Ga at the Al Σ3 (112)[1-10] symmetric tilt GB (fcc), solute swapped for an Al atom 2.1 Å from the plane of the boundary, one per 0.78 nm² of boundary area | r2SCAN (remark: this method missed its lab check) | segregation energy from a substitutional site in bulk Al (negative if bound): -0.16 eV